| Compound | System | Functional | Remark | Mixing energy relative to isostructural In8Se5S3 and Ga8Se5S3 sheets [meV atom⁻¹] |
|---|---|---|---|---|
| In6Ga2Se5S3 | sheet | HSE03 | doubtful: it includes the strain energy of another functional's geometry | 14.35 |
| ordered In0.5Ga0.5Se0.625S0.375 | ultrathin sheet | MACE-MPA-0 (machine-learned potential) | - | 11.96 |